Q: What does r2SCAN-L give for Cr-site Pb (Pb_{Cr}) in C15 NbCr2 (1 in 16) (remark: doubtful: it includes the strain energy of another functional's geometry)?
A: The substitution energy is 1.92 eV.

Task: estimate the r2SCAN+SOC result for Sn-site Pb (Pb_{Sn}) in Si4Ge3Sn [C2] (1 in 6).
Answer: substitution energy 0.69 eV

Task: estimate the hybrid DFT (HSE06) result for S substituting for O in RaB2SnO6 [R-3] (1 in 18).
Answer: substitution energy 3.45 eV

Q: What does hybrid DFT (HSE06) give for As substituting for P in Zn2SnSiP4 [I-4] (1 in 16) (remark: doubtful: it includes the strain energy of another functional's geometry)?
A: The substitution energy is 0.14 eV.

Q: What does PET-OMat-S (machine-learned potential) give for Eu substituting for Sr in Sr2Pt4AlSi3 [C222] (1 in 6)?
A: The substitution energy is -0.46 eV.

Task: estimate the rev-vdW-DF2 result for Sn-site Pb (Pb_{Sn}) (site 2 of 3) in CaNb6Sn6 [P6/mmm] (1 in 18) (remark: doubtful: it includes the strain energy of another functional's geometry).
Answer: substitution energy 0.60 eV

Task: estimate the HSE06+D3(BJ) result for S-site N (N_{S}) (site 6 of 10) in ZrTi2Sn2S10 [P3m1] (1 in 30) (remark: doubtful: it includes the strain energy of another functional's geometry).
Answer: substitution energy 3.12 eV

Task: estimate the DFT (r2SCAN) result for Li substituting for Al in AgAlTe2 [I-42d] (1 in 8).
Answer: substitution energy 0.89 eV

Task: estimate the vdW-DF-C09 result for Hf-site Sn (Sn_{Hf}) in hafnium(IV) oxide (HfO2) [Pca21] (1 in 8) (remark: doubtful: it includes the strain energy of another functional's geometry).
Answer: substitution energy 6.58 eV

Q: What does DFT (LDA) give for Cl-site O (O_{Cl}) (4-fold site) in rubidium silver bismuth chloride (Rb2AgBiCl6) [I4/m] (1 in 18)?
A: The substitution energy is 1.20 eV.

Q: What does DFT-PBEsol give for boron substituting for zinc in tetragonal BeZnS₂ [I-42d, no. 122] (1/8 substitution)?
A: The substitution energy is 3.41 eV.

Task: estimate the DFT-PBEsol result for Ir substituting for Cu (site 1 of 2) in kesterite Cu2ZnSnSe4 [I-4] (1 in 10).
Answer: substitution energy 2.44 eV

Q: What does DFT-PBEsol give for Ge-site S (S_{Ge}) (next to 4 Si) in SiGe [Imm2] (1 in 16) (remark: doubtful)?
A: The substitution energy is 0.97 eV.

Q: What does r2SCAN+D3(BJ) give for Se-site I (I_{Se}) (site 4 of 4) in InGa2TeSe2 [P1] (1 in 12) (remark: doubtful)?
A: The substitution energy is 1.37 eV.

Q: What does SevenNet-0 (machine-learned potential) give for Ti-site Nb (Nb_{Ti}) (site 1 of 2) in Ti2VMoC4 [R3m] (1 in 8) (remark: doubtful: the cells may differ in a second way, such as a distortion that only some of them made, so their differences needn't come from the stated change)?
A: The substitution energy is 0.47 eV.

Task: estimate the MACE-MPA-0 (machine-learned potential) result for Cu-site Mn (Mn_{Cu}) in CuInSiTe4 [I-4] (1 in 5).
Answer: substitution energy 0.20 eV

Task: estimate the DFT-PBEsol result for Bi-site Mg (Mg_{Bi}) in eulytine (bismuth orthosilicate) (1 in 8).
Answer: substitution energy -0.68 eV

Q: What does MACE-MPA-0+D3(BJ) (machine-learned potential) give for Mn-site Fe (Fe_{Mn}) in Cd2MnHgTe4 [Pmm2] (1 in 4)?
A: The substitution energy is 0.96 eV.

Q: What does hybrid DFT (HSE06) give for O-site S (S_{O}) (5-fold site) in Na2BaMgP2O8 [P-3] (1 in 24) (remark: doubtful: it includes the strain energy of another functional's geometry)?
A: The substitution energy is 3.43 eV.

Q: What does DFT-PBEsol give for Al-site Zn (Zn_{Al}) in SrNi3Al2 [P6/mmm] (1 in 12)?
A: The substitution energy is 0.60 eV.

Q: What does PET-OMat-S (machine-learned potential) give for Ti-site Nb (Nb_{Ti}) (site 2 of 3) in Ti5Ru6Zn [C2/m] (1 in 10)?
A: The substitution energy is 0.60 eV.

Q: What does DFT (r2SCAN) give for As substituting for N in pyrite-type GeN2 [Pa-3] (1 in 16)?
A: The substitution energy is 4.48 eV.

Task: estimate the optPBE-vdW result for Te-site Bi (Bi_{Te}) (site 1 of 4) in AuGaTe2 [P1] (1 in 12).
Answer: substitution energy 0.48 eV

Q: What does hybrid DFT (HSE06) give for Pb substituting for As in HfTiAsP [P-3m1] (1 in 8)?
A: The substitution energy is 2.61 eV.

Task: estimate the DFT (r2SCAN) result for Zr-site Hf (Hf_{Zr}) (12-fold site) in Zr3Ni4Si4 [Immm] (1 in 9).
Answer: substitution energy 0.08 eV

Q: What does WC give for Pd-site Li (Li_{Pd}) (next to 7 Mg, 6 Pd and 1 Sn) in Mg5Pd6Sn [P2/m] (1 in 12) (remark: doubtful: it includes the strain energy of another functional's geometry)?
A: The substitution energy is 0.83 eV.

Q: What does hybrid DFT (HSE06) give for Te substituting for As (site 2 of 5) in In2Ga2BAs5 [Cm] (1 in 15)?
A: The substitution energy is 1.09 eV.

Q: What does DFT (r2SCAN) give for Ti substituting for Cr (8-fold site) in Cr4VTe8 [P-3m1] (1 in 8)?
A: The substitution energy is -1.28 eV.

Q: What does hybrid DFT (HSE06) give for As substituting for S (site 3 of 6) in Ge3Bi2S6 [Cm] (1 in 18) (remark: doubtful: it includes the strain energy of another functional's geometry)?
A: The substitution energy is 0.19 eV.

Q: What does DFT (LDA) give for In-site Ga (Ga_{In}) (next to 3 As and 1 Sb) in InAl2As2Sb [Pm] (1 in 4) (remark: doubtful: it includes the strain energy of another functional's geometry)?
A: The substitution energy is -0.22 eV.

Q: What does DFT-PBEsol give for O substituting for F (site 1 of 2) in Fr2KCdF6 [I4/m] (1 in 18)?
A: The substitution energy is 3.64 eV.

Q: What does hybrid DFT (HSE06) give for Ca-site Sc (Sc_{Ca}) in BaSrCaFeO6 [F-43m] (1 in 4) (remark: doubtful: it includes the strain energy of another functional's geometry)?
A: The substitution energy is -4.67 eV.